Calculated properties

According to WC, HfNi3Si4 in Pm (-3% biaxial strain in the (010) plane) has a density of states within about 0.2 eV of the Fermi level of 0.438 states/eV per atom.
At the r2SCAN+D3(BJ) level, C12H12N2S2 in P-1 (at 3 GPa) shows a volume of 8.7 Å³/atom.